First-principles data

rev-vdW-DF2 run on Si-terminated C49-TiSi2(021) with one Ti atom 1.0 Å below the surface replaced by Mg, a < c < b axis convention, Mg leaves the site on relaxation (remark: this method missed its lab check on pure metals; the real surface would probably be partly covered by its own adatoms) finished: substitution energy of Mg for Ti relative to bulk Mg and bulk Ti = 1.54 eV, E_segr from a like site at 4.5 Å depth to this site (negative if exothermic) = -1.30 eV